Simulation summary

crystal	symmetry	case	functional	formation energy in the +2 charge state with the Fermi level at the valence band maximum [eV]
cubic Ba4NaO12Sb3	No. 229	V_O center, 12d site (0.25, 0, 0.5), growth conditions most favorable to the defect	r²SCAN with HSE06 band edges	-3.63